First-principles data

NaGaH4 (space group Cmcm), (010) surface
functional: r2SCAN
surface formation energy: 0.13 J m-2

(100)-oriented perovskite YGaO$_3$ surface
functional: r2SCAN
surface formation energy: 1.43 J m-2

cesium iron selenide (CsFeSe$_2$) (space group C2/c), (100) surface
functional: r2SCAN
surface formation energy: 0.32 J m-2

Hf8C2N3 (space group C2/m), (201) surface
functional: r2SCAN
surface formation energy: 2.37 J m-2

(12$\bar{3}$1)-oriented palladium(II) disulfate surface (space group P6$_3$/m)
functional: r²SCAN+rVV10
remark: perhaps lowered by a distortion
surface formation energy: 0.32 J m-2

(20$\bar{1}$)-oriented Ti$_6$CN$_3$ surface (space group P2$_1$/m)
functional: r2SCAN
surface formation energy: 1.79 J m-2

(100)-oriented rocksalt tin selenide surface (space group Fm$\bar{3}$m)
functional: r²SCAN+rVV10
surface formation energy: 0.34 J m-2

gallium rhodium oxide (Ga$_3$RhO$_6$) (space group R3), (0001) surface
functional: r2SCAN
surface formation energy: 1.17 J m-2